formula & space group & system & functional & remark & result \\
\hline
ZrSiO4 & I41/amd & N on O's site next to a vacancy of O, charge +2, spin 1/2, about Cs symmetry, nucleus: O with 1 Si at 1.63 Å and 2 Zr at 2.10 to 2.37 Å, 2.94 Å from the atom with the most spin, mean of 2 alike & r2SCAN on HSE06 geometries & - & quadrupole coupling eQVzz/h of ¹⁷O -2.57 MHz; net spin on the atom (in its Voronoi cell) 0.016 electrons \\
ordered Hf$_{0.5}$Zr$_{0.5}$O$_2$ & Pc & complex formed by an aluminum substitutional on zirconium and a tungsten substitutional on hafnium, polar orthorhombic phase, Hf and Zr in alternate (001) planes, charge 0, spin 1/2, about C1 symmetry, nucleus: O with 1 W at 1.97 Å, 1 Hf at 2.19 Å and 1 Zr at 2.26 Å, 1.97 Å from the atom with the most spin & r2SCAN on HSE06 geometries & - & quadrupole coupling eQVzz/h of ¹⁷O 2.83 MHz; net spin on the atom (in its Voronoi cell) 0.040 electrons \\
theta-aluminum(III) oxide & - & complex formed by a magnesium substitutional on aluminum and a magnesium substitutional on aluminum, charge +1, spin 3/2, on the Al site with 4 O at a mean 1.77 Å and the Al site with 6 O at a mean 1.93 Å, about C1 symmetry, nucleus: O with 3 Al at 1.79 to 1.97 Å, 4.74 Å from the atom with the most spin & r2SCAN on HSE06 geometries & - & quadrupole coupling eQVzz/h of ¹⁷O -2.00 MHz; net spin on the atom (in its Voronoi cell) 0.283 electrons \\
monoclinic zirconium(IV) oxide & P2$_1$/c & complex formed by a magnesium substitutional on zirconium and a niobium substitutional on zirconium, charge -2, spin 1/2, about C1 symmetry, nucleus: O with 3 Zr at 2.13 to 2.27 Å and 1 Nb at 2.19 Å, 2.19 Å from the atom with the most spin & PBEsol on HSE06 geometries & the sign means little, as η is near 1 & quadrupole coupling eQVzz/h of ¹⁷O 0.93 MHz \\